Calculated properties

## K2MgCl2Br2 in I4/mmm, #139
DFT (r2SCAN) results
formation energy: -2.12 eV/atom

## CdNi4Ga3 in R-3m
DFT (PBEsol) results
formation energy: -0.30 eV/atom

## La4Ni8AgAuSb6 in I-42m, #121
DFT (PBEsol) results
formation energy: -0.67 eV/atom

## LuTa3O9 in Pnma, #62
DFT-LDA results
remark: doubtful: it includes the strain energy of another functional's geometry
formation energy: -3.40 eV/atom

## TiZnGa in P63/mmc, #194
DFT (PBEsol) results
formation energy: -0.38 eV/atom

## HfTa6Nb2 in P-3m1, #164
hybrid DFT (HSE06) results
remark: doubtful: it includes the strain energy of another functional's geometry
formation energy: 0.04 eV/atom

## CeFe2Al3 in P6/mmm, #191
DFT-LDA results
remark: not the ground state; doubtful
formation energy: -0.30 eV/atom

## Nb2V3Pt in Cmmm, #65
SevenNet-l3i5 (machine-learned potential) results
formation energy: -0.17 eV/atom